Computed values

At the GFN1-xTB (tight binding) level, Bi4STe2Se3 (space group Cm, #8) shows a G_VRH of 21.32 GPa, an E_VRH of 56.60 GPa, a highest Gamma-point phonon wavenumber of the calculated cell of 261.6 cm^-1, a mixing energy relative to Bi4STe5 and Bi4SSe5 in the Cm structure of -4.508 meV per atom and a VRH Poisson's ratio of 0.327. At the PET-MAD-S 1.6 (machine-learned potential) level, K3H2F (space group Immm, #71) shows a G_VRH of 13.96 GPa, an E_VRH of 33.86 GPa, a VRH Poisson's ratio of 0.213, a polycrystalline longitudinal sound velocity of 4.563 km s⁻¹, a polycrystalline transverse sound velocity of 2.756 km s⁻¹ and a Debye temperature (elastic) of 329.7 K. At the MACE-MPA-0 (machine-learned potential) level, Y3PdZn2 (space group P4/mmm, #123) shows a G_VRH of 31.89 GPa, an E_VRH of 82.01 GPa, an elastic stiffness c11 of 102.3 GPa, an elastic stiffness c12 of 48.84 GPa, an elastic stiffness c13 of 46.32 GPa and an elastic stiffness c33 of 88.16 GPa. According to PET-OMat-S (machine-learned potential), Fe2Ir3Zn (space group P4/mmm) has a G_VRH of 131.4 GPa, an E_VRH of 316.2 GPa, an elastic stiffness c11 of 365.6 GPa, an elastic stiffness c12 of -9.59 GPa, an elastic stiffness c13 of 135.0 GPa and an elastic stiffness c33 of 392.6 GPa. According to SevenNet-0 (machine-learned potential), YBi5Sc2O12 (space group P1) has a G_VRH of 32.34 GPa, an E_VRH of 85.85 GPa, a highest Gamma-point phonon wavenumber of the calculated cell of 558.2 cm^-1, a mixing energy relative to Y3ScO6 and Bi3ScO6 in the R-3 structure of 5.258 meV per atom, a VRH Poisson's ratio of 0.327 and a polycrystalline longitudinal sound velocity of 4.125 km s⁻¹. At the PET-MAD-S 1.6 (machine-learned potential) level, La2Pd3Pt9Sb2 (space group I4/mmm, #139) shows a G_VRH of 51.05 GPa, an E_VRH of 137.8 GPa, a highest Gamma-point phonon wavenumber of the calculated cell of 172.9 cm^-1, a mixing energy relative to LaPd6Sb and LaPt6Sb in the P4/mmm structure of -19.14 meV per atom, a VRH Poisson's ratio of 0.349 and a polycrystalline longitudinal sound velocity of 3.798 km s⁻¹. According to MACE-MPA-0+D3(BJ) (machine-learned potential), Ba2Sr2PBr5 (space group Immm, #71) has a G_VRH of 15.06 GPa, an E_VRH of 38.63 GPa, a highest Gamma-point phonon wavenumber of the calculated cell of 214.7 cm^-1, a VRH Poisson's ratio of 0.283, a polycrystalline longitudinal sound velocity of 3.449 km s⁻¹ and a polycrystalline transverse sound velocity of 1.898 km s⁻¹. According to MACE-MPA-0+D3(BJ) (machine-learned potential), Mg2Cd2Se3Te (space group R3m, #160) has a G_VRH of 12.92 GPa, an E_VRH of 35.33 GPa, an elastic stiffness c11 of 67.18 GPa, an elastic stiffness c12 of 35.09 GPa, an elastic stiffness c13 of 31.36 GPa and an elastic stiffness c33 of 70.43 GPa. According to PET-OMat-S+D3(BJ) (machine-learned potential), AlPSiS (space group P3m1) has a G_VRH of 28.52 GPa, an E_VRH of 69.74 GPa, an elastic stiffness c11 of 139.8 GPa, an elastic stiffness c12 of 32.07 GPa, an elastic stiffness c13 of 12.07 GPa and an elastic stiffness c33 of 45.66 GPa. At the SevenNet-l3i5+D3(BJ) (machine-learned potential) level, SrCa2Mg3O6 (space group C2/m, #12) shows a G_VRH of 71.49 GPa, an E_VRH of 177.5 GPa, a highest Gamma-point phonon wavenumber of the calculated cell of 536.9 cm^-1, a mixing energy relative to SrCa5O6 and SrMg5O6 in the C2/m structure of 54.54 meV per atom, a VRH Poisson's ratio of 0.241 and a polycrystalline longitudinal sound velocity of 7.406 km s⁻¹. At the PET-MAD-S 1.6 (machine-learned potential) level, Cs2La2SnPbF12 (space group P3, #143) shows a G_VRH of 19.74 GPa, an E_VRH of 52.12 GPa, a highest Gamma-point phonon wavenumber of the calculated cell of 404.5 cm^-1, a mixing energy relative to CsLaPbF6 and CsLaSnF6 in the P321 structure of 1.521 meV per atom, a VRH Poisson's ratio of 0.320 and a polycrystalline longitudinal sound velocity of 3.593 km s⁻¹. At the MACE-MPA-0 (machine-learned potential) level, La2Yb2Se5S (space group Cm, #8) (remark: doubtful: it relaxed to a cell whose proportions differ from the given one's by over 8%) shows a G_VRH of 16.27 GPa, an E_VRH of 43.64 GPa, a highest Gamma-point phonon wavenumber of the calculated cell of 233.0 cm^-1, a VRH Poisson's ratio of 0.341, a polycrystalline longitudinal sound velocity of 3.317 km s⁻¹ and a polycrystalline transverse sound velocity of 1.628 km s⁻¹. At the MEAM (force field) level, MnFe3Co10 (space group Pm) shows a G_VRH of 74.10 GPa, an E_VRH of 196.8 GPa, a highest Gamma-point phonon wavenumber of the calculated cell of 278.5 cm^-1, a mixing energy relative to Mn2Co5 and Fe2Co5 in the R-3m structure of -2.900 meV per atom, a VRH Poisson's ratio of 0.328 and a polycrystalline longitudinal sound velocity of 5.822 km s⁻¹. According to PET-OMAD-S (machine-learned potential), BeCdSn4Zn2Te8 (space group P-1, #2) has a G_VRH of 19.48 GPa, an E_VRH of 51.79 GPa, a highest Gamma-point phonon wavenumber of the calculated cell of 175.8 cm^-1, a VRH Poisson's ratio of 0.329, a polycrystalline longitudinal sound velocity of 3.341 km s⁻¹ and a polycrystalline transverse sound velocity of 1.686 km s⁻¹. At the MACE-MPA-0 (machine-learned potential) level, zinc-blende InP shows a G_VRH of 28.54 GPa, an E_VRH of 75.22 GPa, an elastic stiffness c11 of 92.91 GPa, an elastic stiffness c12 of 56.73 GPa, an elastic stiffness c44 of 38.74 GPa and a VRH Poisson's ratio of 0.318. When InP (F-43m) is measured, the shear modulus is 34 GPa, the Young's modulus is 89 GPa, the C11 is 101.1 GPa (zincblende, 300 K), the C12 is 57.6 GPa (single crystal, 298 K), the C44 is 44.2 GPa (zinc blende, 300 K) and the Poisson's ratio is 0.36. According to EAM (force field), FePt3Au2 (space group C2/m, #12) has a G_VRH of 50.44 GPa, an E_VRH of 141.1 GPa, a highest Gamma-point phonon wavenumber of the calculated cell of 202.4 cm^-1, a mixing energy relative to FePt5 and FeAu5 in the C2/m structure of 174.7 meV per atom, a VRH Poisson's ratio of 0.399 and a polycrystalline longitudinal sound velocity of 3.940 km s⁻¹. According to GGA-PBEsol, Ag2BiAlS4 (space group Pmn2_1, #31) has a G_VRH of 11.10 GPa, an E_VRH of 30.93 GPa and a VRH Poisson's ratio of 0.393. At the MEAM (force field) level, Mn8Co (space group I4/mmm) (remark: not the ground state) shows a G_VRH of 42.06 GPa, an E_VRH of 115.0 GPa, an elastic stiffness c11 of 212.2 GPa, an elastic stiffness c12 of 88.90 GPa, an elastic stiffness c13 of 128.9 GPa and an elastic stiffness c33 of 172.6 GPa. According to PET-OMat-S (machine-learned potential), PtCd2Ag2 (space group Cm, #8) has a G_VRH of 24.68 GPa, an E_VRH of 68.11 GPa, a highest Gamma-point phonon wavenumber of the calculated cell of 146.3 cm^-1, a mixing energy relative to PtAg4 and PtCd4 in the I4/m structure of -55.29 meV per atom, a VRH Poisson's ratio of 0.380 and a polycrystalline longitudinal sound velocity of 3.329 km s⁻¹. According to PET-MAD-S 1.6 (machine-learned potential), TiTaWRu (space group P4mm) has a G_VRH of 90.34 GPa, an E_VRH of 234.0 GPa, an elastic stiffness c11 of 343.9 GPa, an elastic stiffness c12 of 140.2 GPa, an elastic stiffness c13 of 100.3 GPa and an elastic stiffness c33 of 344.4 GPa. At the GGA-PBEsol level, Ca2V2O7 (space group C2/m, #12) shows a G_VRH of 30.39 GPa, an E_VRH of 80.60 GPa, a VRH Poisson's ratio of 0.326, a polycrystalline longitudinal sound velocity of 6.214 km s⁻¹ and a polycrystalline transverse sound velocity of 3.156 km s⁻¹. According to MACE-MPA-0 (machine-learned potential), CuCoCl3Br (space group P1, #1) has a G_VRH of 3.67 GPa, an E_VRH of 9.10 GPa, a VRH Poisson's ratio of 0.240, a polycrystalline longitudinal sound velocity of 1.931 km s⁻¹, a polycrystalline transverse sound velocity of 1.130 km s⁻¹ and a Debye temperature (elastic) of 120.4 K. At the PET-OMat-S (machine-learned potential) level, Ca3AlO (space group Pm-3m, #221) shows a G_VRH of 33.57 GPa, an E_VRH of 82.38 GPa, an elastic stiffness c11 of 77.54 GPa, an elastic stiffness c12 of 36.69 GPa, an elastic stiffness c44 of 46.83 GPa and a VRH Poisson's ratio of 0.227. According to r²SCAN, ScBiO4 (space group Cmmm) has a G_VRH of 79.32 GPa, an E_VRH of 205.2 GPa, a VRH Poisson's ratio of 0.294, a polycrystalline longitudinal sound velocity of 6.306 km s⁻¹, a polycrystalline transverse sound velocity of 3.408 km s⁻¹ and a Debye temperature (elastic) of 483.0 K. According to SevenNet-l3i5 (machine-learned potential), NbTa4Mo4 (space group Imm2) has a G_VRH of 41.68 GPa, an E_VRH of 117.5 GPa, a highest Gamma-point phonon wavenumber of the calculated cell of 210.2 cm^-1, a mixing energy relative to NbMo8 and NbTa8 in the I4/mmm structure of -114.2 meV per atom, a VRH Poisson's ratio of 0.409 and a polycrystalline longitudinal sound velocity of 4.578 km s⁻¹. At the r²SCAN level, TiMoCoAl (space group F-43m, #216) (remark: doubtful) shows a G_VRH of 56.93 GPa, an E_VRH of 153.3 GPa, an elastic stiffness c11 of 205.5 GPa, an elastic stiffness c12 of 147.2 GPa, an elastic stiffness c44 of 88.99 GPa and a VRH Poisson's ratio of 0.347. At the PET-OMAD-S (machine-learned potential) level, AuSn4Sb2 (space group C2/m) shows a G_VRH of 12.54 GPa, an E_VRH of 33.93 GPa, a VRH Poisson's ratio of 0.353, a polycrystalline longitudinal sound velocity of 2.666 km s⁻¹, a polycrystalline transverse sound velocity of 1.270 km s⁻¹ and a Debye temperature (elastic) of 140.2 K. According to SevenNet-0 (machine-learned potential), CaCuBi (space group Pnma, #62) has a G_VRH of 14.77 GPa, an E_VRH of 39.86 GPa, a VRH Poisson's ratio of 0.349, a polycrystalline longitudinal sound velocity of 2.997 km s⁻¹, a polycrystalline transverse sound velocity of 1.442 km s⁻¹ and a Debye temperature (elastic) of 166.5 K. According to GGA-PBEsol, Au5Ag2Cu (space group I4/mmm, #139) has a G_VRH of 30.04 GPa, an E_VRH of 84.76 GPa, an elastic stiffness c11 of 176.6 GPa, an elastic stiffness c12 of 151.1 GPa, an elastic stiffness c13 of 146.6 GPa and an elastic stiffness c33 of 183.1 GPa. According to PET-OMAD-S (machine-learned potential), TaMo3 (space group Immm, #71) has a G_VRH of 84.41 GPa, an E_VRH of 226.8 GPa, a VRH Poisson's ratio of 0.344, a polycrystalline longitudinal sound velocity of 5.364 km s⁻¹, a polycrystalline transverse sound velocity of 2.618 km s⁻¹ and a Debye temperature (elastic) of 348.9 K. According to EAM (force field), MgPt4Ni3Pd (space group Fmm2, #42) has a G_VRH of 55.07 GPa, an E_VRH of 150.7 GPa, a highest Gamma-point phonon wavenumber of the calculated cell of 414.9 cm^-1, a mixing energy relative to MgPt4Pd4 and MgPt4Ni4 in the I4/mmm structure of 7.361 meV per atom, a VRH Poisson's ratio of 0.369 and a polycrystalline longitudinal sound velocity of 4.309 km s⁻¹. According to MACE-MPA-0 (machine-learned potential), Sc2Ga3AlN6 (space group C2/m, #12) has a G_VRH of 86.65 GPa, an E_VRH of 228.6 GPa, a VRH Poisson's ratio of 0.319, a polycrystalline longitudinal sound velocity of 7.617 km s⁻¹, a polycrystalline transverse sound velocity of 3.928 km s⁻¹ and a Debye temperature (elastic) of 605.7 K.